Calculated properties

r2SCAN gives the (10-11) surface of CoPt2O6 in P-31m (12.0 Å film) a density of states within about 0.2 eV of the Fermi energy of 0.413 states/eV per atom, a spin polarization near E_F of -10.32 % and a maximum site-projected spin moment of 2.830 μB.
HSE12s predicts that the (100) surface of ScTiIr in Pnma (9.7 Å film) has a density of states within about 0.2 eV of the Fermi energy of 0.701 states/eV per atom.
r²SCAN+SOC gives a (100)-oriented surface of Sr2SnSb2 in P4/mbm, No. 127 (film thickness 8.2 Å) a density of states within about 0.2 eV of the Fermi energy of 0.529 states/eV per atom.
HSE12s gives Sc2RuZn2 in I4/mmm (remark: doubtful) a density of states within about 0.2 eV of the Fermi energy of 0.250 states/eV per atom.